compound; space group; case; method; remark; formation energy [eV]
monoclinic Pb3SSe2; #11; neutral Pb-site vacancy (next to 3 S and 3 Se), 24-atom cell, from the pure elements; SCAN; -; 2.45
monoclinic GaIn5Sb6; #3; neutral In-site vacancy (site 3 of 3), 24-atom cell, from the pure elements; HSE06; doubtful: it includes the strain energy of another functional's geometry; 3.14
TiSnS2Se2; P3m1; neutral S vacancy (site 3 of 4), 48-atom cell, from the pure elements; r²SCAN+D3(BJ); -; 2.55
orthorhombic ZnSn7O8; #38; neutral Sn-site vacancy (site 1 of 5), 32-atom cell, from the pure elements; rVV10; -; 2.66